cubic OsAl (Pm-3m, No. 221), potassium diffusion by exchange with a vacancy, on Al's site, paired with a vacancy of Al by DFT-r2SCAN (remark: in the lowest pair an atom of Os has filled the Al vacancy and left its own site empty) → Q_Bader(K), lowest-energy state 0.51 e, magnetic moment of K in the lowest-energy state 0 Bohr magnetons, ΔV_rel (ground state) 8.2 Å³, shortest K-Al distance in the lowest-energy state 2.70 Å, shortest K-Os distance in the lowest-energy state 2.71 Å
tetragonal WSi2 (I4/mmm, No. 139), potassium substituting for tungsten (K(W)) by DFT-r2SCAN → Bader charge on K 0.43 e, μ(K) 0 Bohr magnetons, relaxation volume ΔV_rel 15.5 Å³, minimum K-Si distance 2.72 Å, minimum K-W distance 3.22 Å